HfO2 [Pca21], C on O's site next to C on O's site, in its lowest form at each charge; hybrid DFT (HSE06) (remark: not checked against measurements); change in defect formation energy at -1.5% volumetric strain under hydrostatic deformation, charge state 0 142 meV; change in defect formation energy at +1.5% volumetric strain under hydrostatic deformation, charge state 0 -143 meV; ΔE$_{form}$ (-2% biaxial strain, (001) plane, q = 0) 700 meV; ΔE$_{form}$ (+2% biaxial strain, (001) plane, q = 0) -707 meV; formation energy change ΔE$_{form}$ of the defect in charge state 0 (uniaxial stress ∥ [100], -1% strain) 136 meV; formation energy change ΔE$_{form}$ of the defect in charge state 0 (uniaxial stress ∥ [100], +1% strain) -143 meV
4H-SiC [P6$_{3}$mc], Cl–O complex ($\mathrm{Cl_{C}}$–$\mathrm{O_{i}}$), in its lowest form at each charge; hybrid DFT (HSE06) (remark: not checked against measurements); change in defect formation energy at -1.5% volumetric strain under hydrostatic deformation, charge state 0 412 meV; change in defect formation energy at +1.5% volumetric strain under hydrostatic deformation, charge state 0 -410 meV; ΔE$_{form}$ (+2% biaxial strain, (001) plane, q = 0) -991 meV; formation enthalpy change of the defect in charge state 0 with uniaxial loading along [100] to +1% strain, preferred orientation -230 meV